Computed values

Task: estimate the r²SCAN result for an oxygen vacancy in a Ti3AlC(001)/m-HfO2(001)/Ti3AlC(001) electrode stack (monoclinic HfO2 region, 9.3 Å away from the last atomic plane of the electrode at interface 2, bonded to 4×Hf, 7.5×10¹³ cm⁻²) (remark: one site in one model; not checked against measurements).
Answer: formation energy at the electrode's Fermi level (against O2 molecules) 6.78 eV, scavenging energy to move this site's O into the electrode (negative if favourable) (between the electrode's inner atoms) 2.62 eV, scavenging energy to move this site's O into the electrode (negative if favourable) (in a vacancy of C that the electrode already has) 1.16 eV and energy to move this site's O to the nearer interface (negative if favourable) 1.39 eV